Calculated properties

r2SCAN+D3(BJ)-ATM gives orthorhombic Ag₂GeTe₃ (Cmc2₁, No. 36) a ΔH_f of -0.06 eV atom⁻¹.
PET-MAD-S 1.6+D3(BJ) (machine-learned potential) gives monoclinic ordered InSe₀.₇₅S₀.₂₅ (Pm, No. 6) a ΔH_f of -0.69 eV atom⁻¹.
PBEsol predicts that Nb2IrCo3 (P63/mmc) has a ΔH_f of -0.30 eV atom⁻¹.
LDA predicts that Cd2SnPbPAs3 (P1) (remark: doubtful: it includes the strain energy of another functional's geometry) has a ΔH_f of 0.01 eV atom⁻¹.
BEEF-vdW gives trigonal Co₅IrRu₄ (P3m1, No. 156) a ΔH_f of 0.08 eV atom⁻¹.
r2SCAN+D3(BJ) gives monoclinic Zr₃S₂Se₃Te (Cm, No. 8) a ΔH_f of -1.58 eV atom⁻¹.
MS2 predicts that orthorhombic Cd₂Pd₃Ag₃ (Fmmm, No. 69) (remark: doubtful: it includes the strain energy of another functional's geometry) has a ΔH_f of -0.22 eV atom⁻¹.
r²SCAN gives CoSn2 (I4/mcm) a ΔH_f of 0.11 eV atom⁻¹.